| Compound | System | Theory | Remark | Vertical emission energy if radiative (electron capture at charge +2) [eV] | Vertical photoionization energy (electron release from charge +1) [eV] |
|---|---|---|---|---|---|
| monoclinic HfO₂ | Nᵢ center, total spin moment of 1 μB in the +2 charge state and 0 μB in the +1 charge state | HISS | such values missed their lab check | 1.81 | 5.95 |